## NaYAs2O7 [No. 5]
r2SCAN results
longest distance from As to its first shell of neighbours: 1.757 Å

## ZnInGaSe4 [No. 82]
r²SCAN+D4 results
static dielectric constant: 10.2

## AlGaPSb [No. 26]
HSE06 results
mean distance from Ga to its 4 nearest neighbours: 2.536 Å

## SrYRu2Ge2 [No. 99]
PET-OMAD-S (machine-learned potential) results
remark: without LO-TO splitting
highest zone-center phonon frequency: 258 cm⁻¹